Task: estimate the HSE06-D3//r2SCAN+rVV10 result for tBuOH adsorbed on α-quartz SiO2(0001) with 9.7 geminal silanols per nm² (adsorbed as the whole molecule, 0.70 per square nanometre) (remark: the same calculation in r2SCAN+rVV10 missed its lab check).
Answer: adsorption energy E_ads (negative = exothermic) -0.75 eV

Task: estimate the transition-state theory on RPBE//r2SCAN+rVV10 result for the ligand transfer F* + Si(CH3)4 → CH3* + SiF(CH3)3, which hands CH3 to a top Hf atom (originally bonded to 5 F and 3 O) on fluorinated monoclinic HfO2(-111) surface at a F coverage of 18.3 nm⁻² (in-plane supercell area: 1.31 nm2) (remark: r2SCAN+rVV10 missed its lab check on barriers; a higher saddle may lie on the way; other bonds change too; the products lie above the transition state; the starting site has a lower form; the surface is metastable, as it has a lower form).
Answer: log10(rate/s⁻¹) per free site, from the gas at 1 Torr and 150 °C -35.1, log10(rate/s⁻¹) per free site, from the gas at 1 Torr and 250 °C -28.3 and log10(rate/s⁻¹) per free site, from the gas at 1 Torr and 350 °C -23.7

Q: What does r2SCAN ΔSCF give for a Ga atom (neighbours O at 1.84, 1.86, 2.09 and 2.16 Å; H at 1.66 Å; nearest metal In at 3.03 Å; 1.66 Å from the defect) at an O vacancy holding one H (charge +1; as H on metal; the missing O was bonded to 2 In and 1 Ga; nearest metals Ga at 1.9 Å, In at 2.3 Å, In at 2.6 Å, Zn at 2.8 Å and In at 3.1 Å) in a-InGaZnO4 (cooling rate 270 K/ps) (remark: not checked against measurements; a learned potential made the glass; without the cell's charged background, about 0.2 eV higher per unit of positive charge)?
A: The EB(Ga 2p) − ⟨EB(Ga 2p, defect-free film)⟩ is 0.55 eV.

Q: What does PBEsol + dilute-defect thermodynamics give for RuAl in Pm-3m (0.2 at.% excess Ru) (remark: the same calculation in r2SCAN missed its lab check on diffusion in compounds; uses lower magnetic states in which it wasn't relaxed)?
A: The sum of effective vacancy formation energy and migration energy for diffusion via Al vacancies at 300 °C is 4.74 eV, the sum of effective vacancy formation energy and migration energy for diffusion via Ru vacancies at 300 °C is 4.38 eV, the total effective activation energy Q for diffusion by the Al antisite/vacancy defect pair at 300 °C, sum of formation and migration terms is 6.73 eV, the total effective activation energy Q for diffusion by the Ru antisite/vacancy defect pair at 300 °C, sum of formation and migration terms is 4.02 eV and the total effective activation energy Q for diffusion by Ru_i at 300 °C, sum of interstitial formation and migration terms is 5.02 eV.

Task: estimate the r2SCAN result for the Σ29 (730)[001] symmetric tilt grain boundary in rock-salt TiN (remark: not checked against measurements).
Answer: separation energy 2.17 J m⁻²

Task: estimate the r2SCAN+rVV10 result for a single GeS sheet adopting the SnS crystal structure (at -2% biaxial strain, uniform polarization reversal at fixed lattice, s is the path length over all atoms) (remark: not checked against measurements).
Answer: armchair-direction polar displacement of the metals at reaction coordinate s = 0.19 Å 0.56 Å, armchair-direction polar displacement of the metals at reaction coordinate s = 0.4 Å 0.40 Å, armchair-direction polar displacement of the metals at reaction coordinate s = 0.64 Å 0.23 Å, armchair-direction polar displacement of the metals at reaction coordinate s = 0.98 Å 0.03 Å and armchair-direction polar displacement of the metals at reaction coordinate s = 1.35 Å 0.00 Å

Q: What does DD-PBE0 on r2SCAN geometries give for a single interstitial La atom in a-Ga2O3 (net charge +1, Fermi energy at midgap, cell average over ground-state sites) (remark: not checked against measurements; a learned potential made the glass)?
A: The solution energy relative to a free La atom is -9.57 eV.

Task: estimate the r2SCAN result for an O atom (bonded to 1 In, 1 Ga and 2 Zn; 3.27 Å from the defect) at interstitial H (charge -1; as H on metal; nearest metals Ga at 1.7 Å, In at 1.9 Å, Zn at 2.7 Å, In at 3.1 Å and Zn at 3.2 Å) in amorphous In-Ga-Zn oxide (In:Ga:Zn = 1:1:2) (remark: not checked against measurements; a learned potential made the glass; usually not the lowest form at this charge; without the cell's charged background, about 0.2 eV higher per unit of positive charge; with the core hole its sign may differ).
Answer: ΔEB(O 1s, initial state) with respect to the pristine-film O average 0.29 eV and change in the atom's initial-state O 1s binding energy on introducing the defect 0.37 eV

Q: What does r2SCAN ΔSCF on r2SCAN+rVV10 geometries give for a surface Si atom (bonded to 3 Si, and to C of the adsorbate; 1.8 Å below the adsorbate-free surface's top heavy atom) beside reacted 3-hexyne (turned into C6H10Cl (with Cl from the slab, on Si)) on Si(100)-(2×1), with one Cl on each dimer atom (coverage 0.85 per nm²) (remark: other products may be lower)?
A: The Si 2p3/2 binding energy (referenced to the vacuum level of the adsorbate-free surface, calibrated to one measured line) is 105.21 eV, the Si 2p3/2 chemical shift referenced to the substrate's own Si 2p3/2 line is 0.29 eV, the Si 2p3/2 XPS shift due to initial-state effects, measured from the substrate's own peak is 0.11 eV and the Si 2p3/2 core-level shift from the substrate line (final-state part only) is 0.18 eV.

Task: estimate the r2SCAN+rVV10 result for 6-atom Co nanocluster on adsorbate-free beta-Si3N4(0001) (most stable horizontal arrangement) (remark: the surface is metastable, as it has a lower form).
Answer: d_min(Co-Co) in the cluster 2.29 Å, min. distance to a surface nitrogen atom 1.88 Å, net Bader charge of the cluster 2.66 e, Σm_Hirshfeld over the cluster atoms (spin only) 13.1 μ_B and E_adh, frozen free-cluster reference (positive = bound) 18.33 eV

Q: What does ωB97M-V//r2SCAN+rVV10 give for the reaction Mo(CO)6 → Mo(CO)5* + CO at a full inhibitor layer of methanethiol (bound by MeSH + OH* → CH3S* + H2O; 4.5 per nm²) on a-Al2O3 with a surface OH coverage of 7.2 per nm² (1.11 nm² periodic slab model) (remark: not checked against measurements; one patch of a glass that a learned potential made; the slab has a lower form)?
A: The energy of the adsorbed products relative to the separated reactants is 1.06 eV and the energy of the separated products relative to the separated reactants is 1.24 eV.

Task: estimate the optB88-vdW//rev-vdW-DF2 result for the reaction N2H4* + Br* → NH2NH* + HBr* on Mo(110) precovered with 5.3 Br per nm² (1.12 nm² cell) (remark: the same calculation in rev-vdW-DF2 missed its lab check on clean surfaces' barriers; the layer rearranges into a higher form than its reference, and a lower one may exist; a lower minimum lies just before the saddle).
Answer: activation energy Ea (reference: reactants adsorbed separately) 1.78 eV

Task: estimate the r2SCAN+rVV10//rev-vdW-DF2 result for a (101)-oriented surface of NiSi (nickel monosilicide) in Pnma, #62 (outer planes as cut: Ni/Ni/Si/Si at depths of 0.0/0.1/0.2/0.8 Å, axes: 5.2 × 3.4 × 5.6 Å) (remark: not checked against measurements).
Answer: surface formation energy 2.30 J m⁻²

Task: estimate the one-shot HSE06 on r2SCAN+rVV10 orbitals and geometries result for a (0001)-cut slab of B4 (wurtzite, P63mc) GaN with 3 cationic layers and vacuum on both sides (2×2 cell, adsorbates: OH⁻ (positive face) and H⁺ (negative face), coverage 3 per 35 Å² on each face) (remark: not checked against measurements; sensitive to the arrangement of H; the k-mesh can miss a band edge).
Answer: ionization energy at the positive polar face 7.47 eV, IP on the negative side of the polarization 5.05 eV, depth of the conduction band minimum below the vacuum level of the positive polar face 4.14 eV, electron affinity of the negative polar surface 1.71 eV and calculated VBM–CBM gap (counting any surface states) 3.33 eV

Q: What does r2SCAN give for a Zn atom (bonded to 4 O; 3.43 Å from the defect) at an O vacancy holding two H (charge +2; as one H on metal and a hydroxyl; the missing O was bonded to 1 Ga and 3 Zn; nearest metals Ga at 1.7 Å, Zn at 2.0 Å, Zn at 2.1 Å, Zn at 2.4 Å and Ga at 3.3 Å) in a-InGaZnO (In:Ga:Zn = 1:3:6) (remark: not checked against measurements; a learned potential made the glass; includes a lasting rearrangement of the glass; without the cell's charged background, about 0.2 eV higher per unit of positive charge; with the core hole its sign may differ)?
A: The ΔEB(Zn 1s, initial state) with respect to the pristine-film Zn average is -0.14 eV and the change in the atom's initial-state Zn 1s binding energy on introducing the defect is 0.41 eV.

Q: What does DLPNO-CCSD(T)/CBS//B3LYP-D4 plus ωB97M-V/SMD solvation give for the aqueous-phase reaction between H2O2 and Ti(NH2)3(NHTi(NH2)3) producing Ti(NH2)4 and Ti(NH2)3(OOH) (purely implicit solvation in pure water, undissociated molecules at 1 M) (remark: checked against only a few measurements)?
A: The ΔrG(25 °C) is -17.1 kJ/mol.

Task: estimate the r2SCAN result for interstitial F next to interstitial O in zinc-blende SiGe in F-43m (an ordered alloy, charge -1, Cs symmetry, local vibrational mode: the 7th highest of 7 found about its light atoms, in a phonon gap) (remark: its lab check passed, but had no case like this; the defect has a further local mode, which wasn't calculated).
Answer: harmonic wavenumber shift Δν on substituting ¹⁸O for ¹⁶O at the defect's oxygen site -0.4 cm-1

Q: What does PBEsol give for Ti at the Rh(111)‖3C-SiC(111) coincidence interface, SiC being Si-terminated (interfacial solute density of one atom per 0.75 nm², 4:3 surface cells in coincidence at 30°, SiC side strained by 0.7% and 0.7%) (remark: the same calculation in r2SCAN missed its lab check; an idealized interface, with no sites tried inside the SiC; the conductor would break within itself first)?
A: The Rice-Wang strengthening energy per solute atom (positive = strengthening, negative = embrittling), solute remaining on the Rh surface is -0.29 eV.

Task: estimate the optB88-vdW//r2SCAN+rVV10 result for the reaction HfCp(NMe2)3 → C11H22HfN3* + H* (by C-H scission; HfCp(NMe2)3 = (cyclopentadienyl)tris(dimethylamido)hafnium) at a full inhibitor layer of isopropanol (bound by iPrOH → C3H7O* + ½ H2; 3.8 per nm²) on Ru(0001) (clean surface) (1.57 nm² periodic slab model) (remark: not checked against measurements; the inhibitors move aside, over an unknown barrier).
Answer: transition-state energy relative to the separated reactants 0.67 eV, surface reaction barrier starting from the adsorbed state 1.49 eV, ETS(inhibited) − ETS(uninhibited), each at its best site 2.84 eV and energy of the adsorbed products relative to the separated reactants 0.01 eV

Task: estimate the r2SCAN result for F at the asymmetric 52.2° grain boundary (3 -4 0)/(2 -11 10) (Σ75) in fcc Cu (lowest arrangement found, 2.09 solute atoms per nm²) (remark: not checked against measurements).
Answer: E_seg relative to the most stable site in bulk Cu, averaged per solute atom (negative if bound) -1.36 eV

Task: estimate the r2SCAN+rVV10 result for a shorted capacitor of polar (Pca21) HfO2 (001) between Ta(110) electrodes (8 cation planes thick, bcc Ta strained to fit the film, abrupt single-domain model, polarization counted from cubic fluorite, planes counted from the interface that the polarization points away from) (remark: not checked against measurements).
Answer: local cation–anion polar displacement normal to the interface at cation plane 2 0.30 Å, local cation–anion polar displacement normal to the interface at cation plane 3 0.31 Å, local cation–anion polar displacement normal to the interface at cation plane 4 0.31 Å, local cation–anion polar displacement normal to the interface at cation plane 5 0.31 Å, local cation–anion polar displacement normal to the interface at cation plane 6 0.32 Å and local cation–anion polar displacement normal to the interface at cation plane 7 0.32 Å

Q: What does r2SCAN+rVV10 give for tetragonal (P42/nmc) ZrO2 co-doped with 12.5 at.% Sc and 12.5 at.% Ta (cation basis) (fully relaxed, single Zr24Sc4Ta4O64 SQS) (remark: this method missed its lab check)?
A: The energy relative to the polar orthorhombic Pca2_1 phase is 34.5 meV per formula unit.

Q: What does r2SCAN give for boron-doped wurtzite Al0.67Sc0.33N (2.08% of cation sites) (zero pressure, one Al31Sc16BN48 SQS, single-domain state) (remark: the same calculation in r2SCAN+rVV10 missed its lab check)?
A: The piezoelectric strain coefficient d33 is 22.3 pm/V, the piezoelectric strain coefficient d31 is -8.1 pm/V, the piezoelectric strain coefficient d15 is -2.2 pm/V and the clamped-film piezoelectric coefficient d33,f along c is 12.29 pm/V.

Q: What does r2SCAN give for an In atom (bonded to 4 O and 1 H; to 5 O without the defect; 1.87 Å from the defect) at an O vacancy holding two H (charge 0; as two H on metals; the missing O was bonded to 3 In; nearest metals In at 2.0 Å, In at 2.2 Å, In at 2.5 Å, Zn at 2.6 Å and In at 3.6 Å) in a-InGaZnO (In:Ga:Zn = 3:1:1) (remark: not checked against measurements; a learned potential made the glass; with the core hole its sign may differ)?
A: The ΔEB(In 1s, initial state) with respect to the pristine-film In average is 0.55 eV and the change in the atom's initial-state In 1s binding energy on introducing the defect is 0.45 eV.